First-principles data

Calculations on interstitial O in amorphous InGaZnO4 of low density (5.24 g/cm³) (at a site where it rests at charge 0 as a peroxide ion, with O bonded to Ga at 1.87 Å, Zn at 2.11 Å, and O bonded to Ga at 1.91 Å, In at 2.54 Å, Fermi level at the conduction band minimum, against ½O2) with DD-PBE0 (remark: a learned potential made the glass; not checked against measurements, and a related check on crystals missed; a single hole may be bound too weakly; one site in one model; a lower form of another sort isn't counted) yield a defect formation energy, q = -1 of -0.04 eV. With optB88-vdW on rev-vdW-DF2 geometries, we obtain for an ordered monolayer of the silanetriol C12H25F3O3Si (O-H* + R-Si(OH)3 → O-Si(OH)2R* + H2O, R = 12,12,12-trifluorododecyl) on α-quartz SiO2(0001) surface with a geminal silanol density of 9.7 nm⁻² (remark: not checked against measurements; the silanes aren't cross-linked; a small difference, which magnifies errors; at one density or more, includes a rearrangement of the surface) a reaction energy per additional molecule as coverage goes from 3.25 to 4.87 nm⁻² (negative if favourable) of -1.9 eV.